As measured, BP (zinc blende, F-43m) at ambient pressure has a band gap of 2.0 eV. Within r2SCAN meta-GGA, zinc-blende BP (F-43m) (at 5 GPa) is found to have a computed band gap of 1.4 eV.
Within PET-MAD-S 1.6 (machine-learned potential), AgRu2W (Fm-3m) is found to have a shear modulus (Hill average) of 91.89 GPa, a Young's modulus (Hill average) of 250.1 GPa, an elastic constant C11 of 367.6 GPa, an elastic constant C12 of 265.0 GPa, an elastic constant C44 of 135.7 GPa and a Poisson's ratio (Hill average) of 0.361.